First-principles data

At the LAK on r2SCAN geometries level, a Ga atom (bonded to 5 O; 3.16 Å from the defect) at interstitial H (charge -1; as H on metal; nearest metals Ga at 1.9 Å, In at 1.9 Å, Ga at 3.2 Å, Ga at 3.2 Å and Ga at 3.4 Å) in amorphous InGaZnO<sub>4</sub> (remark: such values missed their lab check; a learned potential made the glass; usually not the lowest form at this charge; includes a lasting rearrangement of the glass) shows a ⁷¹Ga NMR quadrupolar coupling parameter C_Q of -20.9 MHz.